DFT results

boron trisulfide(100) slab [P2₁/c, No. 14], top layer B, then 2 S and B, from the bulk band edges
functional: r²SCAN+rVV10
conduction band minimum below the vacuum level: 4.3 eV

CmOAt [P4/nmm, No. 129]
functional: r²SCAN+rVV10
monolayer electron affinity: 2.91 eV
geometric thickness of one layer (without vdW radii): 6.25 Å
layer strain upon isolation from the bulk: 0.0 %
interlayer spacing in the crystal: 9.50 Å
shortest interlayer contact: 4.34 Å

AuAlSe₂(101) slab [P4₂/m, No. 84], top layer Se, then AlSe, from the bulk band edges
functional: hybrid DFT (HSE06)
conduction band minimum below the vacuum level: 3.3 eV

SrLaAgSe2S [Cmcm], Mg on La's site, in the growth that favours it most
functional: r²SCAN+rVV10 with HSE06 band edges
remark: further charges may be stable
ΔH_f (E_F = E_VBM + E_g/2): 0.79 eV